Calculations on a neutral I-on-Sc antisite (6-fold site) in Sc7NiI12 (R-3) (40-atom cell) with HISS yield a theoretical largest eigenvalue gap in the neighborhood of the Fermi level of 0.985 eV, a theoretical energy of the lowest unoccupied state relative to the highest occupied state of 0.985 eV, a total magnetization of the cell of 2 Bohr magnetons and a maximum local spin moment of 0.200 Bohr magnetons. Calculations on BaPdSeS (P21/m) with r²SCAN yield a V/N of 27.2 Å³ per atom.